## SrMgO2 in No. 62
r2SCAN results
enthalpy of formation: -2.9 eV atom⁻¹

## BaMg2O3 in No. 36
AFQMC on cohesion (with the RPA's size correction) results
AFQMC cohesive energy: 5.069 eV atom⁻¹
correlation share of E_coh: 33 %

## spinel magnesium thioaluminate
r2SCAN results
enthalpy of formation: -1.4 eV atom⁻¹

## Ag3BiTe3 in No. 148
AMSET (on r²SCAN's bands) results
electron mobility (μe) of the cell's absorber: 53.2 cm² V⁻¹ s⁻¹
μh in the photovoltaic cell: 31.6 cm² V⁻¹ s⁻¹

## BaTe4O9 in C2/c
r2SCAN results
calculated density: 5.48 g/cm^3
decomposition energy (negative if stable): -1 meV/atom
cohesive energy Ec: 4.07 eV atom⁻¹

## potassium aurate(III) in No. 47
r2SCAN results
enthalpy of formation: -0.9 eV atom⁻¹

## Ba3FeSbO7 in No. 63
r²SCAN+U results
K0: 119 GPa

## ScNb2O6 in No. 136
r2SCAN results
K0: 213 GPa

## Fe7Ni5 in No. 123
r2SCAN results
largest atomic magnetic moment: 2.95 μB
spontaneous magnetization: 1.98 T
absolute DOS spin polarization at EF: 58 %
E(lowest non-FM order) − E(FM): 20 meV per magnetic atom

## SrMn7O12(110) surface in No. 204
r2SCAN results
surface energy σ: 1.2 J m⁻²

## Cu2InAlSe2S2 in No. 1
r2SCAN results
enthalpy of formation: -0.7 eV atom⁻¹

## MgCd2S3 in No. 36
r²SCAN+rVV10 results
K0: 62 GPa

## Ca3AsN in No. 221
r²SCAN+rVV10 results
calculated density: 3.30 g/cm^3
decomposition energy (negative if stable): 6 meV/atom
cohesive energy Ec: 4.22 eV atom⁻¹

## Fe3IrSi4 in No. 146
r2SCAN results
remark: the magnetic order is undecided
largest atomic magnetic moment: 1.62 μB
spontaneous magnetization: 0.00 T
absolute DOS spin polarization at EF: 0.00 %
E(lowest non-FM order) − E(FM): -4 meV per magnetic atom

## sodium yttrium sulfide in No. 166
r2SCAN results
magnetization M: 0.0 μ_B/atom

## SrAg2GeS4 in No. 40
r2SCAN results
calculated band gap Eg: 1.5 eV
expt.: SrAg2GeS4 (tetragonal): band gap = 1.73 eV

## SnTe in Pnma, no spin
r²SCAN+rVV10 results
enthalpy of formation: -0.3 eV atom⁻¹
expt.: SnTe (Fm-3m): formation enthalpy = -15.04 kcal/mol

## chalcopyrite copper indium selenide in No. 122
r²SCAN+rVV10 results
K0: 65 GPa
expt.: bulk modulus = 48 GPa (chalcopyrite)

## Fe2GaSi in No. 123
r2SCAN results
calculated density: 8.00 g/cm^3
decomposition energy (negative if stable): 141 meV/atom
cohesive energy Ec: 4.27 eV atom⁻¹
N(EF): 0.71 per eV per atom

## Zr5Co4Ni in No. 123
PBEsol+DMFT at 600 K with a fixed double counting, paramagnetic results
band gap of the paramagnetic state from DMFT: 0.0 eV
effective mass enhancement from dynamical mean-field theory: 1.64
linear specific-heat coefficient γ (DMFT, per f.u.): 40.2 mJ/(mol K²)
largest instantaneous local magnetic moment along one axis from DMFT: 1.52 μB
largest long-lived local moment of the paramagnet along a single axis from dynamical mean-field theory: 0.53 μB

## holmium ferrite perovskite
r²SCAN+U results
remark: 4f moments left out
magnetization M: 0.0 μ_B/atom
expt.: saturation moment per atom = 0.0082 μB (orthoferrite, in a saturating field, weak ferromagnetic moment of canted antiferromagnet)

## MnRhGe in No. 46
r2SCAN results
enthalpy of formation: -0.5 eV atom⁻¹

## FeIr3 in No. 187
r2SCAN results
magnetization M: 0.0 μ_B/atom

## NaPtAlO4 in Imma
r²SCAN+rVV10 results
K0: 174 GPa